Simulation summary

According to r²SCAN+rVV10 with HSE06 band edges, an YOBr/CdPSe<sub>3</sub> heterobilayer has a conduction-band offset (YOBr minus CdPSe<sub>3</sub>) of 1.71 eV.
At the r²SCAN+rVV10 with HSE06 band edges level, cubic CsF(100) grown on cubic CsAu(100) shows a valence-band offset (CsF minus CsAu) of -4.58 eV and a conduction-band offset (CsF minus CsAu) of 1.69 eV.
At the r²SCAN+rVV10 level, hexagonal VB<sub>2</sub>(10-11) on an orthorhombic Cu<sub>2</sub>HgSiS<sub>4</sub>(010) substrate, coincidence cell 2 (remark: this method failed a lab check: work of separation) shows a work of separation per unit area of 0.873 J m-2.
According to r²SCAN+rVV10 with HSE06 band edges, P-3m1 Nd2O3(0001) on Fm-3m NaF(100) (remark: 4f levels left out) has a valence-band offset (Nd<sub>2</sub>O<sub>3</sub> minus NaF) of 2.58 eV and a conduction-band offset (Nd<sub>2</sub>O<sub>3</sub> minus NaF) of -0.984 eV.
According to r²SCAN+rVV10, orthorhombic SrSn(111) on a cubic TiN(100) substrate, coincidence cell 2 has a work of separation per unit area of 0.836 J m-2, a minimum interfacial distance of 2.76 Å and a work function difference (SrSn minus TiN) of 0.632 eV.
At the r²SCAN+rVV10 with HSE06 band edges level, P-3m1 HfSe2(0001) on P63/mmc BaAgSb(0001) shows a valence-band offset (HfSe<sub>2</sub> minus BaAgSb) of -1.00 eV and a conduction-band offset (HfSe<sub>2</sub> minus BaAgSb) of -0.361 eV.
According to r²SCAN+rVV10, cubic HoS(100) on a cubic NdZn(100) substrate has a work of separation per unit area of 1.42 J m-2, a minimum interfacial distance of 2.48 Å and a work function difference (HoS minus NdZn) of -1.80 eV.
According to r²SCAN+rVV10 with HSE06 band edges, trigonal SiO<sub>2</sub>(10-10) contacted by hexagonal MoN(11-20) (remark: this method failed a lab check: a barrier's change between two metals on one substrate) has an electron barrier height of 2.51 eV and a hole barrier height of 5.35 eV.